FePb2TaO6 [I4/m] | DFT (PBEsol) (remark: not the ground state; without LO-TO splitting) | highest optical phonon frequency at Γ: 787 cm^-1